Simulation summary

MgSb₂Se₄(001) surface (space group Cmc2₁, No. 36) by r2SCAN+rVV10 => surface energy 0.2 J/m²
elpasolite Cs₂NaYCl₆(210) surface by r2SCAN+rVV10 => surface energy 0.3 J/m²
half-Heusler ZrPdPb(100) surface by r2SCAN (remark: may be polar) => surface energy 1.6 J/m²
Rb₂MoS₄(102) surface (space group Pnma, No. 62) by r2SCAN+rVV10 => surface energy 0.3 J/m²